* silicon dangling bond bonded to three C with P substituted for the silicon atom, near the interface of Al2O3 on 4H-SiC(0001), 0.9 Å into the 4H-SiC from its (0001) silicon-face interface with Al2O3 (interface 1): HSE06 hybrid DFT (remark: one site in one model; this method missed its lab check) isotropic P-31 hyperfine coupling of the atom with the most spin (charge state +1) 900.8 MHz